amorphous phase of InGaZnO4 (3 K/ps quench), O atom (neighbours Ga at 1.85 Å (which has 4 O), Ga at 2.04 Å (5 O), Ga at 2.19 Å (5 O), In at 2.19 Å (7 O)), defect-free, quenched sample 7 by r2SCAN ΔSCF (remark: not checked against measurements; a learned potential made the glass) → ΔBE(O 1s) relative to the O mean in the defect-free film -0.21 eV